Simulation summary

Compound  Symmetry  Method  Remark  c-axis lattice thermal conductivity at 300 K [W m⁻¹ K⁻¹]
InAl4P5  R3m  DFT (PBEsol)  doubtful  12.66
rhombohedral cadmium mercury zinc selenide Cd3HgZn3Se7  R3m  DFT (PBEsol)  doubtful  1.152